DFT results

When a defect pair of a Ti atom occupying a Hf lattice site and the H interstitial in HfO2 in Pca21, #29 (defect charge +2, C1 point symmetry) is calculated with r²SCAN, the hydrogen–oxygen bond distance in the defect center is 0.974 Å, the d(H···O) from the defect H to the closest acceptor it faces is 1.852 Å and the net integrated spin magnetization is 1 μB.
We ran PBEsol at r²SCAN's lattice on a defect pair of a Ti vacancy defect and the H interstitial in antiferrodistortive SrTiO3 (defect charge -3, near-Cs geometry, strictly C1) (remark: the perfect host has unstable modes in r2SCAN) and found that its hydrogen–oxygen bond distance in the defect center is 0.987 Å and its d(H···O) from the defect H to the closest acceptor it faces is 2.153 Å.
When a defect pair of an Y atom occupying a Ti lattice site and the H interstitial in anatase TiO2 (defect charge 0, near-Cs geometry, strictly C1) is calculated with PBEsol at r²SCAN's lattice, the hydrogen–oxygen bond distance in the defect center is 0.986 Å and the d(H···O) from the defect H to the closest acceptor it faces is 2.042 Å.